When rhombohedral Y₂InP (space group R-3m) is calculated with PBEsol, the frequency of the lowest Γ-point optical mode (negative values denote imaginary frequencies) is 93.62 cm^-1, the phonon contribution to the basal-plane electrical resistivity at room temperature is 47.40 μΩ-cm, the phonon-limited electrical resistivity ρc at room temperature is 71.33 μΩ-cm, the dimensionless electron–phonon coupling λel-ph is 0.546 and the mean free path le of conduction electrons at room temperature is 4.105 nm.
We ran PBEsol on Ag2ZnSnS4 (space group Pc) (+1.5% biaxial strain in the (001) plane, other dimensions held) and found that its frequency of the lowest Γ-point optical mode (negative values denote imaginary frequencies) is 38.75 cm^-1.